r2SCAN with a full core hole run on amorphous Ga-Zn-O with Ga:Zn = 1:1, O atom (neighbours Ga at 1.87 Å (which has 5 O), Zn at 1.93 Å (4 O), Zn at 2.00 Å (3 O); 3.2 Å from the defect) at an O vacancy (charge 0; the missing O was bonded to 1 Ga and 3 Zn; nearest metals Zn at 1.6 Å, Zn at 1.6 Å, Zn at 1.9 Å, Ga at 2.2 Å and Ga at 3.2 Å), 1 eV broadening, energy scale calibrated to ZnO's measured peak (remark: not checked against measurements; a learned potential made the glass) finished: O K-edge absorption cross section at the 1st of 3 peaks = 0.89 Mb, peak absorption cross section at the oxygen K edge (2nd peak out of 3) = 0.98 Mb, O K-edge NEXAFS cross section at the 3rd of 3 maxima = 0.53 Mb
transition-state theory with Eckart tunneling on PBE0-D3(BJ)//ωB97X-D3(BJ) run on the gas-phase ligand exchange Ta(CH3O)5 + Si2H6 → TaH(CH3O)4 + CH3OSiH2SiH3 (remark: not checked against measurements) finished: log₁₀ of the rate coefficient in cm³ molecule⁻¹ s⁻¹ at 100 °C in the high-pressure limit = -19.2, log₁₀ of the rate coefficient in cm³ molecule⁻¹ s⁻¹ at 200 °C in the high-pressure limit = -18.5, log₁₀ of the rate coefficient in cm³ molecule⁻¹ s⁻¹ at 300 °C in the high-pressure limit = -18.0, log₁₀ of the rate coefficient in cm³ molecule⁻¹ s⁻¹ at 400 °C in the high-pressure limit = -17.6
RPBE run on zinc adatom on tungsten (100) (remark: the same calculation in r2SCAN+rVV10 missed its lab check on metal adatoms) finished: ΔE_ads from the free atom (negative = exothermic) = -1.556 eV
optB88-vdW//rev-vdW-DF2 run on the reaction SiH2Cl2* → SiH2Cl* + Cl* on Si-terminated TaSi2(10-12) precovered with 17.7 Ta per nm², 1.53 nm² cell (remark: the same calculation in rev-vdW-DF2 missed its lab check on clean surfaces' barriers; the layer has a lower arrangement that the search missed; the surface itself rearranges; further bonds break past the saddle) finished: energy of the activated complex relative to the reactant in the gas phase = -3.45 eV
DFT-r2SCAN run on amorphous In-Ga-Zn oxide (In:Ga:Zn = 1:2:1), O atom (neighbours Ga at 1.81 Å (which has 5 O), Zn at 1.93 Å (4 O), In at 2.15 Å (5 O); 2.72 Å from the defect) at an O vacancy holding two H (charge 0; as two H on metals; the missing O was bonded to 2 In, 1 Ga and 1 Zn; nearest metals Zn at 2.1 Å, In at 2.2 Å, Ga at 2.3 Å, In at 2.4 Å and In at 3.3 Å) (remark: such values missed their lab check; a learned potential made the glass) finished: electric quadrupole coupling constant C_Q of the O-17 nucleus = -2.34 MHz, ηQ = 0.81
DD-PBE0 on HSE06 geometries run on theta-Al2O3 in C2/m, Mg on Al's site, charge 0, spin 1/2, on the Al site with 6 O at a mean 1.93 Å, about C1 symmetry, nucleus: Al with 6 O at 1.87 to 1.96 Å, 1.96 Å from the atom with the most spin (remark: HSE06, which gave the structure, may spread the hole too far) finished: ²⁷Al quadrupolar coupling constant = 4.97 MHz, spin density integrated over the atom's Voronoi cell = -0.006 electrons
PBE0-D3(BJ) on r2SCAN+rVV10 geometries run on a-GeSe, reaction Ge-Ge + H2 → Ge-H + H-Ge of one molecule with one Ge-Ge bond, at one 2.72 Å bond picked as typical, with the attacked Ge bonded to 2 Se and 1 Ge, and the leaving Ge to 2 Se and 2 Ge at angles of 114°, 115° and 127° to the bond (remark: barely checked against measurements; a learned potential made the glass; probably about 0.2 eV too low, to judge by coupled cluster on molecules) finished: energy of the transition state with respect to the separated reactants (free molecule and glass) = 1.20 eV, Ea (from the molecule's lowest state next to the bond) = 1.27 eV
r2SCAN+rVV10 on rev-vdW-DF2 geometries run on clean gold (111) surface, ordered monolayer of the thiol C11H22S (R-SH → RS* + ½ H2, R = undec-10-enyl), 3.92 molecules per nm², 2 per cell (remark: not checked against measurements; without the herringbone reconstruction) finished: Φ_bare = 5.30 eV
r2SCAN-D4/SMD//B3LYP-D4 run on oxidative attack of H₂O₂ on the In–As bond of the In(OH)₂(H₂O)–AsH₂ cluster model of InAs in water, 4 further explicit waters, etchant at 1 mol/L, multistep oxidation (remark: this method missed its lab check; B3LYP-D4 and ωB97M-V disagree, so the saddle may be misplaced; the metal has fewer neighbors than in many solids, so may react far more easily than its film; the metal may hold too few waters; ωB97M-V's barriers on metals are below measured ones) finished: Gibbs energy of activation at 25 °C taken as the largest increase from the reactants or any preceding minimum = 72.5 kJ/mol, log10 of the Eyring rate constant per bond (s⁻¹) at 25 °C and 1 M etchant = 0.1
RPBE//rev-vdW-DF2 run on reaction Ni(tmeda)Cl₂* + Al(CH₃)₂* → Ni(tmeda)Cl* + Al(CH₃)₂Cl* on Al-terminated NiAl(100), tmeda: tetramethylethylenediamine (remark: the barrier may be far too high, as the path may not begin at the reactant's lowest pose; only an estimate, as no saddle converged) finished: Ea relative to separately adsorbed reactants = 0.67 eV
DFT-r2SCAN run on substitutional Ta on the Si site at the Si-terminated CoSi₂(111)/β-Si₃N₄(0001) coincidence interface, one solute atom per 0.49 nm², matched at 4:1 surface cells, rotated by 0°, Si3N4 strained by -1.2% and -1.2% (remark: not checked against measurements; an idealized interface, with no sites tried inside the Si3N4; depends on the coverage, as the cell is narrow; the fracture surfaces are metastable) finished: bulk-to-free-surface segregation energy of a substitutional solute, bulk CoSi₂ to CoSi₂ fracture surface (negative ⇒ segregation favoured) = -0.44 eV
HSEsol run on rhombohedral lanthanum aluminate, complex formed by Hf on the Al site and Ca on the La site, in its lowest form at each charge (remark: rough, as the host's stress is far from linear; the supercell may bias an open shell's anisotropy; not checked against measurements) finished: lowest principal elastic dipole moment at charge +1 and EF = Ev (positive sign: defect expands the lattice) = 13.4 eV, intermediate principal value of the force dipole tensor (elastic dipole, positive for dilation of the crystal) in the +1 charge state, EF at the valence band top = 17.9 eV, maximum eigenvalue of the elastic dipole tensor Pij for q = +1 and EF = E_VBM (positive = expansive) = 22.8 eV
RPBE//r2SCAN+rVV10 run on m-HfO₂(1̄11) (clean), reaction SiH(NMe2)3 → SiH(NMe2)2* + NMe2* (dissociative adsorption), 1.31 nm² cell (remark: not checked against measurements) finished: pre-reaction adsorption energy, negative when bound = 0.75 eV, reaction energy from separated reactants to product = 0.55 eV, energy of the product at the best site found, relative to the separated reactants = -0.06 eV
ωB97X-D3(BJ) run on gas-phase ligand exchange Ti(N(CH3)2)3Cp + AlCl3 → Ti(N(CH3)2)3Cl + AlCpCl2 finished: entropy change from separated reactants to the transition state on the singlet potential energy surface at 298 K and 1 bar = -185.4 J/(mol K), ΔE_ZPE (singlet TS minus separated reactants) = 1.1 kJ/mol
DFT-r2SCAN run on tetragonal rutile tin dioxide, Ir on the Sn site, in its lowest form at each charge (remark: the supercell may bias an open shell's anisotropy; not checked against measurements) finished: lowest principal elastic dipole moment at charge +2 and EF = Ev (positive sign: defect expands the lattice) = -9.1 eV, intermediate principal value of the force dipole tensor (elastic dipole, positive for dilation of the crystal) in the +2 charge state, EF at the valence band top = -4.7 eV, maximum eigenvalue of the elastic dipole tensor Pij for q = +2 and EF = E_VBM (positive = expansive) = -2.1 eV
PBEsol ΔSCF on HSE06 geometries run on SiO₂/4H-SiC(112̄0) interface, O atom (bonded to 3 Si at 1.71 to 1.87 Å; 2.3 Å from the defect's centre; 0.5 Å into the 4H-SiC from the interface) at a Si vacancy (charge +1; spin moment 1 μB; 2.2 Å into the 4H-SiC from the interface) in a stack (remark: atoms' shifts narrowly missed their lab check; one small model of the interface; includes a wider rearrangement of the stack; atoms move off their sites; includes this model's interface dipole) finished: initial-state (IS) core-level shift ΔEIS of O 1s, with the mean binding energy inside the defect-free amorphous SiO₂ taken as zero = 2.46 eV, O 1s binding energy shift arising from final-state effects, relative to the average line inside the amorphous SiO₂ in the absence of the defect = -1.27 eV